First-principles data

* a shorted capacitor of wurtzite AlN (0001) between Pt(111) electrodes, 8 cation planes thick, fcc Pt strained to fit the film, abrupt single-domain model, with 1/3 N removed for each outermost cation at its top interface, polarized toward the top interface: PBEsol on r2SCAN+rVV10 geometries (remark: not checked against measurements; an electrode reconstructed; an electrode reconstructed in the reference capacitor; includes any change in the interface's reconstruction) energy change from the stoichiometric interface (relative to N2 at 0 K, uncorrected) 2.88 eV per N removed